Calculated properties

With r2SCAN+D3(BJ), we obtain for a sheet of BiSbSe2Te (two layers, parallel, Se over Bi) (remark: doubtful) an ionisation energy of 5.7 eV.

With HSE06@PBE, we obtain for a two-dimensional (2D) nanosheet of WTe$_{2}$ (parallel-stacked bilayer, Te on top of W) (remark: doubtful) an ionisation energy of 4.7 eV.

With DFT-LDA, we obtain for a sheet of GaSe (two layers, turned 180°, Se over a hollow) an ionisation energy of 5.6 eV.

Calculations on a sheet of Sb2SeTe2 with PBE+D3 (remark: doubtful) yield an ionisation energy of 5.4 eV.